First-principles data

S at the Σ9 symmetric tilt grain boundary with [1-10] tilt axis and (221) habit plane in fcc Ag, 0.76 nm² per solute atom | r²SCAN (remark: not checked against measurements) | solute segregation energy at the as-cleaved fracture surface, no redistribution to more stable sites, relative to a substitutional site in bulk Ag (negative means attraction to the surface) -1.13 eV